Calculated properties

Formula & Symmetry & System & experimental value & Theory & Result \\
\hline
Cs2TlVSe4 & I-42m & -1.5% uniaxial deformation along [110] & - & r²SCANh & calculated lowest direct bandgap 2.521 eV; energy difference ΔE with respect to the unstrained lattice 0.063 meV/atom; σ_uniaxial (tensile > 0) -0.036 GPa \\
YAlSe3 & R3m & - & - & LDA & calculated lowest direct bandgap 1.810 eV \\
RbBeCl3 & Cmc21 & +2.4% uniaxial deformation along [001] & - & LDA & calculated lowest direct bandgap 4.876 eV \\
MgSnO3 & P21/m & - & - & HSE & calculated lowest direct bandgap 4.213 eV \\
HgCd3STe3 & P3m1 & in the HgZn3STe3 lattice & - & HSE12 & calculated lowest direct bandgap 1.079 eV \\
In4AlAs5 & I-4m2 & - & - & HSE & calculated lowest direct bandgap 0.749 eV \\
LiGaGe-type LiZnSb & - & - & - & r²SCAN+D3(BJ) & calculated lowest direct bandgap 0.821 eV \\
CuPt-ordered In0.5Al0.5P & R3m & - & In0.5Al0.5P (alloy, F-43m): smallest direct gap 2.61 eV (film, 6e+17 carriers per cm³, p-type cladding layer in laser structure, photoreflectance) & RS-DDH & calculated lowest direct bandgap 2.259 eV \\
Ca2SSe & R-3m & +1.5% uniaxial strain along [0001], other dimensions held & - & GGA-PBEsol & calculated lowest direct bandgap 2.750 eV \\
In3AlSb3As & Cm & -0.5% uniaxial strain along [100] & - & r²SCAN & calculated lowest direct bandgap 0.415 eV \\
Cs2BaMgI2Br4 & I4/mmm & - & - & HSE & calculated lowest direct bandgap 4.904 eV; hole effective mass (harmonic mean over directions) 1.416 m_e \\
Mg4O3S & I-42m & at 12 GPa & - & HISS & calculated lowest direct bandgap 6.433 eV \\
In2S3 & Pbcn & - & In2S3 (β, I41/amd): smallest direct gap 2.03 eV (300 K, optical) & LDA & calculated lowest direct bandgap 0.330 eV \\
Mg2HgZn3S6 & P3m1 & - & - & optB88-vdW & calculated lowest direct bandgap 1.010 eV \\
ordered Hg0.5Zn0.5S & Pna21 & biaxially strained by +2% in the (001) plane & - & HSE & calculated lowest direct bandgap 1.681 eV; energy difference ΔE with respect to the unstrained lattice 6.843 meV/atom; half-trace of the in-plane stress tensor (compression negative) 2.367 GPa \\
Ga2TeS & P63mc & at 2 GPa & - & HSE06+D3 & calculated lowest direct bandgap 1.369 eV \\